Calculated properties

## Mo2SeSTe2, sheet
Stillinger-Weber (force field) results
remark: doubtful: the cell and its end members may not have kept one structure
enthalpy of mixing from the two-dimensional end members MoSeTe and MoSTe of the same structure type: 0.628 meV per atom